Computed values

formula	space group	theory	polycrystalline transverse sound velocity [km/s]	ΘD (elastic) [K]
Hf8AlPb3	P422	DFT (PBEsol)	2.240	264.2
Mn3Fe2	P4/mmm	DFT (PBEsol)	3.399	514.7
MgSi2O5	Cmcm	DFT (PBEsol)	4.888	766.8
Hf2ScMn3Ge3	Amm2	PET-OMat-S (machine-learned potential)	2.749	360.3
SrAgAsO4	Cmcm	DFT (PBEsol)	2.153	293.2
MgZn5S6	Pmm2	DFT (PBEsol)	2.833	349.5
Ca2CdBi2	Cmc21	DFT (r2SCAN)	1.722	180.2
BeCu2GeSeS3	Cm	DFT (PBEsol)	2.939	376.1
Fe6Pt4NiPd	I4/mmm	EAM (force field)	1.937	278.6
TaRuIrAl	Pmmm	DFT (PBEsol)	2.704	368.6
CsMgAuSeS	C2/m	MACE-MPA-0 (machine-learned potential)	1.154	122.7
CdZn2SSe2	Cm	DFT (PBEsol)	2.173	255.2